Compound  Case  Functional  Remark  Screening function Φ(R = 0.9 Å)  Screening function Φ(R = 1 Å)  Screening function Φ(R = 1.1 Å)  Screening function Φ(R = 1.2 Å)  Screening function Φ(R = 1.3 Å)  Screening function Φ(R = 1.4 Å)
pair of neutral In and Au atoms in vacuum  lowest electronic state found, interaction energy divided by the bare nuclear Coulomb repulsion  scalar-relativistic r2SCAN  not checked against measurements  0.00803  0.00568  0.00403  0.00287  0.00203  0.00141